formula; symmetry; case; theory; remark; result
huanzalaite (MgWO4); -; Br_O defect (next to 1 W), 1 of 16 replaced; DFT (LDA); -; "net spin moment of the cell 1 μB; largest spin moment on one atom 0.671 μB"
tetragonal Y3ScIr4; P4/mmm; O_i[0] defect, 32-atom cell, μ_i = μ_i(pure element); DFT-HSE06; doubtful: it includes the strain energy of another functional's geometry; defect formation energy -2.96 eV
tetragonal Ca2CoNiO2; I-42m; -; HISS; -; theoretical band gap 0.00 eV
rhombohedral NaTmS2; R-3m; -; DFT-r2SCAN; -; "density of states within about 0.4 eV of the Fermi level 0.501 states/eV per atom; spin polarisation near the Fermi level -89.98 %; largest spin moment on one atom 1.843 μB"
tetragonal CaMgYZn; P4mm; -; DFT-PBEsol; -; energy of formation -0.19 eV per atom
tetragonal LaRhSn3; I4mm; -; GAM; -; density of states within about 0.4 eV of the Fermi level 0.604 states/eV per atom
InGa2N2As; Imm2; (010) surface, 5.4 Å film; DFT-r2SCAN; -; density of states within about 0.2 eV of the Fermi level 0.193 states/eV per atom
Co2Ir3Al5; C2/m; -; DFT-r2SCAN; -; density of states within about 0.4 eV of the Fermi level 0.395 states/eV per atom
SrCa3Pt; Pm-3m; neutral Sr vacancy, 40-atom cell, from the pure elements; PET-MAD-S 1.6 (machine-learned potential); -; defect formation energy 0.66 eV
trigonal PNO; P3_2; C_N defect, 16.7% C-doped; PBEsol+D3(BJ); -; "net spin moment of the cell 1 μB; largest spin moment on one atom 0.695 μB"
orthorhombic SrAs; Immm; (100) surface, thickness t = 11.4 Å; HISS; -; electron affinity 2.71 eV
trigonal LaScNi2Ga2; P-3m1; -; DFT (LDA); -; density of states within about 0.2 eV of the Fermi level 0.897 states/eV per atom